Computed values

Crystal; Space group; Theory; Result
La2Zn2InGa; P3m1; DFT (r2SCAN); "number of electrons in occupied 4p states per Ga atom 2.6; occupied Ga 4p band centre relative to E_F -1.78 eV"
high-temperature cubic potassium perchlorate; -; DFT (r2SCAN); "number of electrons in occupied 3p states per K atom 6.0; VBM-referenced center of mass of the occupied K 3p partial DOS -11.26 eV; number of electrons in occupied 3p states per Cl atom 1.4; VBM-referenced center of mass of the occupied Cl 3p partial DOS -7.04 eV; number of electrons in occupied 2p states per O atom 4.7; VBM-referenced center of mass of the occupied O 2p partial DOS -2.62 eV"
SnHfO₄; I4₁md, tetragonal; DFT (r2SCAN); "number of electrons in occupied 5d states per Hf atom 1.6; VBM-referenced center of mass of the occupied Hf 5d partial DOS -3.34 eV; number of electrons in occupied 5s states per Sn atom 0.6; VBM-referenced center of mass of the occupied Sn 5s partial DOS -6.53 eV; number of electrons in occupied 5p states per Sn atom 0.9; VBM-referenced center of mass of the occupied Sn 5p partial DOS -4.02 eV"
MgV₄O₂₀P₄; P1, triclinic; r²SCAN+U; "number of electrons in occupied 3d states per V atom 2.9; VBM-referenced center of mass of the occupied V 3d partial DOS -4.77 eV; number of electrons in occupied 3p states per P atom 1.0; VBM-referenced center of mass of the occupied P 3p partial DOS -6.85 eV; number of electrons in occupied 2p states per O atom 4.9; VBM-referenced center of mass of the occupied O 2p partial DOS -4.54 eV"
Ga₂InPdSc₄; R3̄m, rhombohedral; DFT (r2SCAN); "number of electrons in occupied 5p states per In atom 2.4; occupied In 5p band centre relative to E_F -2.91 eV; number of electrons in occupied 4s states per Ga atom 1.3; occupied Ga 4s band centre relative to E_F -6.66 eV; number of electrons in occupied 4p states per Ga atom 2.6; occupied Ga 4p band centre relative to E_F -2.53 eV"
Bi₆ZnO₁₅P₂; C2, monoclinic; DFT (r2SCAN); "number of electrons in occupied 3p states per P atom 1.0; VBM-referenced center of mass of the occupied P 3p partial DOS -4.92 eV; number of electrons in occupied 2p states per O atom 5.0; VBM-referenced center of mass of the occupied O 2p partial DOS -2.61 eV"
CuNi2Ti3(PO4)6; P1; r²SCAN+U; "number of electrons in occupied 3p states per P atom 1.0; VBM-referenced center of mass of the occupied P 3p partial DOS -5.94 eV; number of electrons in occupied 2p states per O atom 5.0; VBM-referenced center of mass of the occupied O 2p partial DOS -3.72 eV"
YRhPt2Ge2; P-3m1; DFT (r2SCAN); "number of electrons in occupied 4d states per Y atom 2.0; occupied Y 4d band centre relative to E_F -2.83 eV; number of electrons in occupied 4d states per Rh atom 8.4; occupied Rh 4d band centre relative to E_F -2.42 eV; number of electrons in occupied 5d states per Pt atom 8.9; occupied Pt 5d band centre relative to E_F -4.15 eV"
C₃H₆AuIN₂S; P2₁/c, monoclinic; r²SCAN+rVV10; "number of electrons in occupied 1s states per H atom 0.6; VBM-referenced center of mass of the occupied H 1s partial DOS -7.03 eV; number of electrons in occupied 3p states per S atom 4.3; VBM-referenced center of mass of the occupied S 3p partial DOS -3.12 eV; number of electrons in occupied 5p states per I atom 5.4; VBM-referenced center of mass of the occupied I 5p partial DOS -1.71 eV"
CoCu₂GeSe₄; Pmn2₁, orthorhombic; DFT (r2SCAN); "number of electrons in occupied 4p states per Ge atom 2.2; number of electrons in occupied 4p states per Se atom 4.7; VBM-referenced center of mass of the occupied Se 4p partial DOS -3.81 eV"
BiLaTl₂Se₄; P2/m, monoclinic; r²SCAN+rVV10; "number of electrons in occupied 6s states per Bi atom 2.0; VBM-referenced center of mass of the occupied Bi 6s partial DOS -10.59 eV; number of electrons in occupied 6p states per Bi atom 2.2; number of electrons in occupied 4p states per Se atom 4.6; VBM-referenced center of mass of the occupied Se 4p partial DOS -2.27 eV"
RhNi₄Y₂Ge₃; P4̄m2, tetragonal; DFT (r2SCAN); "number of electrons in occupied 4d states per Y atom 2.1; occupied Y 4d band centre relative to E_F -2.75 eV; number of electrons in occupied 3d states per Ni atom 8.9; occupied Ni 3d band centre relative to E_F -2.13 eV; number of electrons in occupied 4d states per Rh atom 8.4; occupied Rh 4d band centre relative to E_F -2.67 eV"